Computed values

ruthenium germanide Ru2Ge (space group P63/mmc)
functional: DFT (r2SCAN)
ρ_calc: 10.84 g/cc
mean nearest-neighbor separation: 2.531 Å
unit-cell parameter a: 4.304 Å
cell length c: 5.247 Å
average distance from the Ru site to its first coordination shell: 2.741 Å

NbNa2Br4I2 (space group I4/mmm)
functional: DFT (r2SCAN)
ρ_calc: 3.916 g/cc
mean nearest-neighbor separation: 2.841 Å
unit-cell parameter a: 7.194 Å
cell length c: 11.67 Å
⟨d⟩ from the Na site to its 12 NNs: 3.780 Å

lead telluride Pb2Te3 (space group P1)
functional: DFT (r2SCAN)
ρ_calc: 7.562 g/cc
mean nearest-neighbor separation: 2.973 Å
unit-cell parameter a: 6.474 Å
cell length b: 6.530 Å
cell length c: 9.736 Å
average distance from the Pb site to its first coordination shell: 3.374 Å

intermetallic Lu2AuCu (space group Pmc21)
functional: DFT (r2SCAN)
ρ_calc: 11.96 g/cc
mean nearest-neighbor separation: 2.819 Å
unit-cell parameter a: 4.498 Å
cell length b: 5.387 Å
cell length c: 6.992 Å
⟨d⟩ from the Lu site to its 7 NNs: 2.937 Å

intermetallic LaAg2Sn2 (space group I4/mmm)
functional: DFT (r2SCAN)
ρ_calc: 7.959 g/cc
mean nearest-neighbor separation: 2.920 Å
unit-cell parameter a: 4.565 Å
cell length c: 11.86 Å
⟨d⟩ from the Sn site to its 5 NNs: 2.774 Å

cesium silver selenide CsAgSe (space group Cmcm)
functional: DFT (PBEsol)
ρ_calc: 4.563 g/cc
mean nearest-neighbor separation: 2.826 Å
unit-cell parameter a: 5.283 Å
cell length b: 15.94 Å
cell length c: 5.527 Å
⟨d⟩ from the Ag site to its 4 NNs: 2.614 Å

V5In4 (space group I4/mmm)
functional: DFT (r2SCAN)
ρ_calc: 7.763 g/cc
mean nearest-neighbor separation: 2.743 Å
unit-cell parameter a: 9.124 Å
cell length c: 3.669 Å
⟨d⟩ from the In site to its 14 NNs: 3.052 Å

CuSiS2Se (space group C2/m)
functional: rev-vdW-DF2
ρ_calc: 3.776 g/cc
mean nearest-neighbor separation: 2.214 Å
unit-cell parameter a: 12.71 Å
cell length b: 3.409 Å
cell length c: 9.558 Å
lattice angle β of the conventional cell: 94.28 °

C16H11IO (space group P1)
functional: r2SCAN+D3(BJ)
ρ_calc: 1.821 g/cc
mean nearest-neighbor separation: 1.181 Å
unit-cell parameter a: 3.999 Å
cell length b: 6.451 Å
cell length c: 12.69 Å
average distance from the I site to its first coordination shell: 2.094 Å

intermetallic ScNi4Zn (space group F-43m)
functional: DFT (PBEsol)
ρ_calc: 7.748 g/cc
mean nearest-neighbor separation: 2.482 Å
unit-cell parameter a: 6.663 Å
⟨d⟩ from the Zn site to its 16 NNs: 2.792 Å

Nb2MnIr2NiAl2 (space group P-4m2)
functional: DFT (PBEsol)
ρ_calc: 10.94 g/cc
mean nearest-neighbor separation: 2.620 Å
unit-cell parameter a: 4.288 Å
cell length c: 6.090 Å
⟨d⟩ from the Nb site to its 8 NNs: 2.630 Å

lithium nickel hydride Li3NiH6 (space group C2/m)
functional: DFT (r2SCAN)
ρ_calc: 1.817 g/cc
mean nearest-neighbor separation: 1.671 Å
unit-cell parameter a: 7.790 Å
cell length b: 4.491 Å
cell length c: 5.172 Å
lattice angle β of the conventional cell: 120.2 °

intermetallic ZrBi2 (space group Pnma)
functional: DFT (r2SCAN)
ρ_calc: 10.45 g/cc
mean nearest-neighbor separation: 3.075 Å
unit-cell parameter a: 7.763 Å
cell length b: 4.171 Å
cell length c: 9.994 Å
⟨d⟩ from the Zr site to its 9 NNs: 3.175 Å

C2CuN2Se2 (space group C2/m)
functional: r2SCAN+D3(BJ)
ρ_calc: 3.667 g/cc
mean nearest-neighbor separation: 1.537 Å
unit-cell parameter a: 12.14 Å
cell length b: 3.540 Å
cell length c: 5.795 Å
lattice angle β of the conventional cell: 95.83 °

vanadium tungsten nickel silicide VW3NiSi7 (space group Pmm2)
functional: DFT (PBEsol)
ρ_calc: 7.879 g/cc
mean nearest-neighbor separation: 2.436 Å
unit-cell parameter a: 3.491 Å
cell length b: 7.369 Å
cell length c: 7.027 Å
⟨d⟩ from the V site to its 8 NNs: 2.466 Å

TeS2 (space group P-3m1)
functional: r2SCAN+D3(BJ)
ρ_calc: 4.355 g/cc
mean nearest-neighbor separation: 2.677 Å
unit-cell parameter a: 3.789 Å
cell length c: 5.880 Å
shortest Te nearest-neighbor distance: 2.677 Å

HfOS (space group P213), +3% uniaxial strain along [001]
functional: DFT (r2SCAN)
ρ_calc: 8.122 g/cc
mean nearest-neighbor separation: 2.235 Å
smallest first-neighbour distance of hafnium: 2.068 Å
maximum first-shell bond length around hafnium: 2.089 Å
average lateral strain: -0.940 %

intermetallic MnCoPtAl (space group F-43m), under biaxial strain of -0.5% in the (110) plane
functional: DFT (PBEsol)
ρ_calc: 10.87 g/cc
mean nearest-neighbor separation: 2.545 Å
smallest first-neighbour distance of aluminum: 2.545 Å
maximum first-shell bond length around aluminum: 2.564 Å
out-of-plane strain normal to (110): 0.387 %

Ge2SnS2Te (space group P3m1)
functional: DFT (r2SCAN)
ρ_calc: 5.055 g/cc
mean nearest-neighbor separation: 2.682 Å
unit-cell parameter a: 4.002 Å
cell length c: 10.79 Å
⟨d⟩ from the Ge site to its 6 NNs: 2.890 Å

iron platinum selenide FePtSe4 (space group P21/c)
functional: DFT (PBEsol)
remark: doubtful
ρ_calc: 9.110 g/cc
mean nearest-neighbor separation: 2.369 Å
unit-cell parameter a: 5.933 Å
cell length b: 5.906 Å
cell length c: 5.897 Å
lattice angle β of the conventional cell: 90.57 °

Pd4MnNi4 (space group I4/mmm)
functional: DFT (r2SCAN)
ρ_calc: 10.17 g/cc
mean nearest-neighbor separation: 2.566 Å
unit-cell parameter a: 7.898 Å
cell length c: 3.745 Å
⟨d⟩ from the Mn site to its 12 NNs: 2.595 Å

intermetallic V2Au3Zn (space group P4/mmm)
functional: DFT (r2SCAN)
remark: not the ground state; doubtful
ρ_calc: 13.59 g/cc
mean nearest-neighbor separation: 2.769 Å
unit-cell parameter a: 2.834 Å
cell length c: 11.53 Å
⟨d⟩ from the Au site to its 12 NNs: 2.796 Å

VW (space group Pm-3m)
functional: DFT (r2SCAN)
ρ_calc: 13.52 g/cc
mean nearest-neighbor separation: 2.656 Å
unit-cell parameter a: 3.066 Å
shortest W nearest-neighbor distance: 2.656 Å

calcium titanium fluoride CaTiF6 (space group Fm-3m), under biaxial strain of +2% in the (001) plane
functional: hybrid DFT (HSE06)
ρ_calc: 2.291 g/cc
mean nearest-neighbor separation: 1.922 Å
smallest first-neighbour distance of fluorine: 1.869 Å
maximum first-shell bond length around fluorine: 1.880 Å
out-of-plane strain normal to (001): -0.304 %

silver magnesium sulfide Ag2MgS2 (space group P21/c)
functional: DFT (PBEsol)
ρ_calc: 5.274 g/cc
mean nearest-neighbor separation: 2.429 Å
unit-cell parameter a: 3.691 Å
cell length b: 7.776 Å
cell length c: 7.601 Å
lattice angle β of the conventional cell: 118.6 °

PtZrSnSe6 (space group P-31m)
functional: r2SCAN+rVV10
ρ_calc: 6.528 g/cc
mean nearest-neighbor separation: 2.621 Å
unit-cell parameter a: 6.537 Å
cell length c: 12.08 Å

vanadium molybdenum boride VMoB2 (space group P-1)
functional: DFT (r2SCAN)
ρ_calc: 7.207 g/cc
mean nearest-neighbor separation: 2.038 Å

molybdenum vanadium germanide MoV2Ge (space group Ama2)
functional: DFT (r2SCAN)
ρ_calc: 8.100 g/cc
mean nearest-neighbor separation: 2.460 Å
unit-cell parameter a: 4.781 Å
cell length b: 6.802 Å
cell length c: 6.821 Å
⟨d⟩ from the V site to its 14 NNs: 2.791 Å

intermetallic CoRuNi2 (space group Pm)
functional: DFT (PBEsol)
ρ_calc: 10.32 g/cc
mean nearest-neighbor separation: 2.461 Å
unit-cell parameter a: 6.994 Å
cell length b: 2.535 Å
cell length c: 7.547 Å
lattice angle β of the conventional cell: 90.27 °

WV2Ge2Si4 (space group C2/m)
functional: DFT (r2SCAN)
ρ_calc: 7.436 g/cc
mean nearest-neighbor separation: 2.562 Å
unit-cell parameter a: 12.39 Å
cell length b: 3.208 Å
cell length c: 7.883 Å
lattice angle β of the conventional cell: 129.2 °

GeSc2Te4 (space group R-3m)
functional: r2SCAN+rVV10
ρ_calc: 5.121 g/cc
mean nearest-neighbor separation: 2.805 Å
unit-cell parameter a: 3.922 Å
cell length c: 49.15 Å
shortest Sc nearest-neighbor distance: 2.793 Å

tantalum nickel germanide TaNiGe (space group P-62m)
functional: DFT (r2SCAN)
ρ_calc: 12.28 g/cc
mean nearest-neighbor separation: 2.477 Å
unit-cell parameter a: 6.265 Å
cell length c: 3.728 Å
shortest Ni nearest-neighbor distance: 2.396 Å